Calculated properties

HSE06-D3(BJ)//r²SCAN+rVV10 with a ωB97M-V cluster correction predicts that the etch step (*Ge)SiH2(OH) + HCl(g) → *GeH + SiH2Cl(OH)(g) (HCl breaking the last Si-Ge back bond) on Ge(111) with a single hydrogen atom chemisorbed on each first-layer germanium atom (A_cell = 1.25 nm²) (remark: not checked against measurements) has a ΔE_ads prior to reaction (< 0 when bound) of -0.29 eV, a ΣE(isolated products) − ΣE(isolated reactants) of -0.62 eV, a reaction energy from separated reactants to adsorbed products of -0.89 eV and an E_des of the gaseous product of 0.27 eV.
DD-RSH-CAM predicts that a Pd_{Si} center in silicon carbodiimide nitride (space group Aea2) (remark: less sure for a partly filled d or f shell; the carriers may be the host's own; a charge may not be stable) has a (+2/+1) thermodynamic transition level above the valence band edge of 0.84 eV, a (+2/+1) thermodynamic transition level below the conduction band edge of 6.62 eV, a (−2/−3) thermodynamic transition level above the valence band edge of 5.66 eV and a (−2/−3) thermodynamic transition level below the conduction band edge of 1.80 eV.
rev-vdW-DF2//r²SCAN+rVV10 predicts that the ligand transfer F* + B(CH3)3 → CH3* + BF(CH3)2, which hands CH3 to a top Al atom (originally bonded to 2 O and 2 F) on F-covered amorphous Al2O3 (7.2 F atoms/nm²) (1.11 nm² slab cell) (remark: not checked against measurements; one patch of a glass that a learned potential made; the surface is metastable, as it has a lower form) has a ΔE_ads before reaction (negative if bound) of -0.37 eV, an energy change of reaction, separated reactants to products after desorption of 0.21 eV, a reaction energy from the separated reactants to the adsorbed products, before desorption of 0.06 eV and an energy to desorb the gaseous product of 0.16 eV.
r²SCAN+rVV10 predicts that a free-standing (201) slab of antipolar orthorhombic (Pbca) Hf0.5Zr0.5O2 with 8 cation layers (6 H2O adsorbed on each side of the slab per 75 Å² cell, Hf and Zr on alternating planes, indexed to a 10.0 × 5.2 × 5.1 Å bulk cell) (remark: not checked against measurements; some molecules are loosely bound and turn easily; sensitive to the arrangement of H) has a cation layer 7–8 spacing change vs. bulk (layer 1 on the higher-E_vac side) of -5.7 %.
HSE06 on r²SCAN+rVV10 geometries gives polar o-HfO2 co-doped with cation-site Gd (12.5%) and anion-site F (6.25%) (0 GPa, one Hf28Gd4O60F4 quasirandom supercell, spatially uniform +P to −P switching, tetragonal pathway) (remark: 4f levels left out) a calculated energy gap (at the transition state) of 6.25 eV.
r²SCAN ΔSCF on r²SCAN+rVV10 geometries gives a C atom (in C2H6N; bonded to 3 H and N; one of 2 alike) of the adsorbed product of the step Ti(NMe2)4 → Ti(NMe2)3* + NMe2* on bare (100)-oriented silicon surface with asymmetric dimers in a primitive (2×2) pattern (adsorbate coverage of 0.85 per nm²) (remark: its lab check passed, but had no case like this; the product may have lower forms) a C 1s core-level binding energy (CLBE, from the surface's pre-adsorption vacuum level, aligned to one measured peak) of 290.56 eV.
harmonic transition-state theory on optB88-vdW//rev-vdW-DF2 predicts that CH3CH2OH* → CH2CH2OH* + H* on Mo(110) precovered with 10.7 O/nm² (slab cell with a surface area of 1.12 nm²) (remark: the same calculation in rev-vdW-DF2 missed its lab check on clean surfaces' barriers; the layer has a lower arrangement that the search missed; the layer rearranges into a higher form than its reference, and a lower one may exist) has a log10 kf(200 °C) in s⁻¹ of 1.3, a log10 kf(300 °C) in s⁻¹ of 3.1 and a log10 kf(400 °C) in s⁻¹ of 4.4.
HSE gives a Pt_{Ga} center in zinc-blende gallium monoarsenide (space group F-43m) (charge +1, spin 1, about Cs symmetry, nucleus: Ga with 4 As at 2.44 to 2.47 Å, 4.04 Å from the atom with the most spin, mean of 3 alike) (remark: the ground state is unsure; sensitive to the k-mesh) an atomic spin population (Voronoi partitioning) of 0.026 electrons, a s contribution to the site's PAW-sphere spin magnetisation of 0.005 electrons, a p contribution to the site's PAW-sphere spin magnetisation of 0.014 electrons and an integrated d spin density inside the atomic PAW sphere of 0.005 electrons.
GGA-PBEsol gives zinc-blende ZnTe a nearest-neighbor Te–Zn distance (4 Zn atoms) of 2.63 Å and a longitudinal force constant ΦL(Te–Zn) for the 4 Zn atoms nearest to Te of 3.7 eV/Å².
HSE predicts that Ni on Hf's site in HfO2 (space group P42/nmc) (remark: less sure for a partly filled d or f shell; a charge may not be stable; the host's gap may be too narrow; this method missed its lab check) has a (+5/+4) thermodynamic transition level above the valence band edge of 1.54 eV, a (+5/+4) thermodynamic transition level below the conduction band edge of 4.80 eV, a (+4/+3) thermodynamic transition level above the valence band edge of 1.59 eV and a (+4/+3) thermodynamic transition level below the conduction band edge of 4.74 eV.
RPBE on rescaled r²SCAN geometries gives an extra C atom in amorphous MoN (mean over cells, without zero-point energy) (remark: not checked against measurements; a most stable site has a host atom moved to another place, and a lower one may have been missed; a learned potential made the glass) a per-atom solution energy at the ground-state site, relative to diamond of 0.21 eV.
r²SCAN+rVV10 gives a Si atom (in SiH; bonded to H, and to N and 2 Ta of the surface) of reacted SiH3 (split into SiH (on N and Ta) and 2 × H (on Ta)) on distorted form of the adsorbate-free c-TaN(100) surface (adsorbate coverage of 0.65 per nm²) (remark: the thin slab distorts; the surface is metastable, as it has a lower form; other products may be lower) a r(Si-H) of 1.49 Å, a length of the Si-N bond to the substrate of 1.77 Å, a closest Si–Ta contact distance to the surface of 2.54 Å, a d_max(Si–Ta) to the surface of 2.55 Å and a perpendicular height above the outermost heavy atom of the adsorbate-free substrate of 1.2 Å.
PBEsol on r²SCAN geometries predicts that Zn migration by the vacancy mechanism in OsAl (space group Pm-3m) (on Al's site, paired with a vacancy of Al) (remark: the same calculation in r2SCAN missed its lab check; an upper bound) has a Q at fixed vacancy concentration of 3.65 eV.
TASK on r²SCAN+rVV10 geometries gives a shorted capacitor of polar (Pca21) Hf0.5Zr0.5O2 (001) between O-ended RuO2(100) electrodes (8 cation planes thick, ordered alloy, rutile RuO2 strained to fit the film, abrupt single-domain model, polarization counted from cubic fluorite, with 1 O removed for each outermost cation at its top interface, polarized toward the top interface) (remark: the same calculation in HSE06 missed its lab check; an electrode reconstructed) a φBn at the interface where P points from the electrode into the film of 4.11 eV, an electron SBH at the interface on the head side of the polarization vector of 2.78 eV, a hole SBH at the interface on the tail side of the polarization vector of 1.24 eV and a Φp (P pointing toward the interface) of 2.58 eV.
PBEsol ΔSCF on r²SCAN geometries predicts that an N atom (bonded to 6 Ti at 2.13 to 2.14 Å; 3.0 Å from the defect's centre; 3.5 Å into the electrode from the electrode's outer plane that the polarization points away from) at an N vacancy (1.1 Å into the electrode from the electrode's outer plane that the polarization points towards) in a stack of orthorhombic Hf0.5Zr0.5O2 capacitor with TiN(111) electrodes and an excess of 5.6 oxygen atoms per nm² (remark: atoms' shifts narrowly missed their lab check; one small model of the interface; the oxide has a head-to-head domain wall) has a N 1s core-electron binding energy (CEBE) from the Fermi level, with one-line calibration to experiment of 397.34 eV, a N 1s core-level shift relative to the mean binding energy inside the defect-free electrode of 0.10 eV, an initial-state N 1s CLS vs. the mean electrode-interior line without the defect of 0.09 eV and a final-state shift ΔE_final(N 1s) from the defect-free electrode-interior average of 0.01 eV.
r²SCAN gives an O atom (bonded to 1 Ga and 2 Zn at 1.82 to 1.96 Å) in amorphous In-Ga-Zn-O (In:Ga:Zn = 1:1:4) (quenched, defect-free, sample ID 6) (remark: such values missed their lab check; a learned potential made the glass) a nuclear quadrupole coupling constant C_Q of ¹⁷O of 4.39 MHz and an asymmetry parameter η of the electric field gradient tensor of 0.54.
LC-ωPBE-D3(BJ)/SMD//B3LYP-D4 predicts that the aqueous oxidation of the Ge-Si bond of Ge(SiH3)2(OH)-SiH3 (a cluster model of SiGe) by H2O2 with HF (3 further explicit waters, etchant at 1 mol/L, its parts already together, multistep oxidation) (remark: this method missed its lab check) has a product-complex free energy at 25 °C, referenced to the free reactants of -424.9 kJ/mol.
DD-RSH-CAM gives a Pd_{B} center in cubic boron monophosphide a lower limit of the stable charge states of -1 e.
r²SCAN predicts that a Zn atom (neighbours O at 1.96, 1.97, 2.01 and 2.02 Å; nearest metal Zn at 2.75 Å; 2.35 Å from the defect) at interstitial H (charge +1; as a hydroxyl; nearest metals Zn at 2.3 Å, In at 2.6 Å, In at 2.7 Å, In at 2.7 Å and In at 2.8 Å) in amorphous In-Zn oxide (In:Zn = 2:1) (remark: such values missed their lab check; a learned potential made the glass; the structure isn't a minimum in HSE06) has a ⁶⁷Zn NMR quadrupolar coupling parameter C_Q of -15.2 MHz and an asymmetry parameter η of the electric field gradient tensor of 0.15.
r²SCAN predicts that an O atom (bonded to 2 In and 1 Ga; to 2 In and 2 Ga without the defect; 2.02 Å from the defect) at an O vacancy (charge 0; the missing O was bonded to 1 In, 1 Ga and 2 Zn; nearest metals Ga at 1.3 Å, Zn at 1.8 Å, Zn at 1.9 Å, In at 2.4 Å and In at 3.3 Å) in amorphous In-Ga-Zn-O (In:Ga:Zn = 2:3:1) (remark: not checked against measurements; a learned potential made the glass; with the core hole its sign may differ) has an O 1s binding energy shift without final-state effects, relative to the O average in the defect-free film of 0.00 eV and an O 1s BE shift (initial state only, same atom, defective minus pristine) of -0.30 eV.
rev-vdW-DF2 gives an ordered monolayer of the thiol C6HF5S (R-SH → RS* + ½ H2, R = pentafluorophenyl) on unmodified NiAl (110) surface (packing density 2.89 molecules/nm², 1 per supercell) (remark: not checked against measurements) a ΔE_rxn per molecule (vs uncoated surface + gas, negative if favourable) of -1.38 eV, an areal reaction energy ΔE/A (uncoated surface and gas as reference, ΔE < 0 favorable) of -4.0 eV/nm² and a substrate work function before coating of 4.91 eV.
r²SCAN+rVV10//rev-vdW-DF2 gives the step RuCl2(CO)3* + O* → RuCl2(CO)2* + CO2* on Ru(0001) with a preadsorbed O coverage of 10.1 nm⁻² (slab cell with a surface area of 1.59 nm²) (remark: the same calculation in rev-vdW-DF2 missed its lab check on clean surfaces' barriers; the barrier may be too high, as the path starts above the reactants' lowest state; the barrier may be too low, as DFT didn't follow the whole path; a lower path may have been missed; DFT didn't follow the whole path) an ETS − EIS, with the reactants adsorbed separately as the initial state of 2.14 eV.
PBEsol on HSE06 geometries gives Re on Si's site in 4H-SiC (space group P63mc) (4H polytype, charge 0, spin 1/2, on the hexagonal site of Si, about Cs symmetry, nucleus: Si with 4 C at 1.86 to 1.89 Å, 3.11 Å from the atom with the most spin) (remark: a mean over unlike nuclei or directions; the isotropic part lacks core polarization) an isotropic ²⁹Si hyperfine parameter A_iso of -17.8 MHz and a ²⁹Si dipolar hyperfine coupling T (A∥ = a_iso + 2T) of -3.24 MHz.
rev-vdW-DF2 gives an ordered monolayer of the thiol C10H5F17S (R-SH → RS* + ½ H2, R = 1H,1H,2H,2H-perfluorodecyl) on bare ZrN(100) (2.73 molecules per nm², 2 per cell) a tail gauche bond count of 1 per cell, a number of adsorbate–surface bonds averaged over the molecules of 2.5 per molecule, a mean d(S_mol–Zr_surf) of 2.77 Å and a molecule–substrate bond length d(F–Zr) of 2.43 Å.